Compound	Space group	Method	Remark	net magnetic moment μ [μB/atom]
half-Heusler SnPdZr	-	r2SCAN+rVV10	-	0.00
InBa$_2$BSe$_5$	#10	DFT (PBE)	-	0.00
Cu2WCl6	P21/c	DFT (r2SCAN)	-	0.00
Ga$_2$Co$_4$FeMo	#141	DFT (r2SCAN)	-	1.00
Y$_4$La$_2$O$_9$	#12	DFT (PBE)	-	0.00
Ni$_3$N	#182	DFT (r2SCAN)	-	0.00
ZnPt$_2$Mo	#123	DFT (r2SCAN)	-	0.00
V$_2$Ag$_6$F$_9$	#15	r2SCAN+U	the magnetic order is undecided	0.23
SnF$_4$	#141	r2SCAN+rVV10	-	0.00
AlAuS$_2$	#166	r2SCAN+rVV10	-	0.00
Bi$_3$La$_8$I$_8$	#164	DFT (r2SCAN)	-	0.10
FeCoS$_2$	#49	r2SCAN+rVV10	-	0.00